Formula, Theory, Work of separation [J/m²], Shortest distance across [Å], Interface dipole [eV]
"cubic KCl(110) on a hexagonal BeO(11-20) substrate, coincidence cell 2", r2SCAN+rVV10, 0.273, 2.26, -0.304